DFT results

compound; case; method; remark; electronic sublimation energy (no vibrational corrections) [kJ mol⁻¹]; latent heat of sublimation at 298 K, estimated by subtracting 2RT from the static energy [kJ mol⁻¹]
sublimation 1/2 In2(C8H15N2)2(Me)4(s) → InC10H21N2(g) (C8H15N2 has SMILES CC(C)(C)N=C1CCC[N-]1); molecular crystal, space group P21/c, 4 formula units per primitive cell, hypothetical packing copied from the Al analogue; PBE0-D4//rev-vdW-DF2; "the same calculation in rev-vdW-DF2 missed its lab check on differences between like compounds; the real compound may be bridged, and far less volatile"; 100.2; 95.2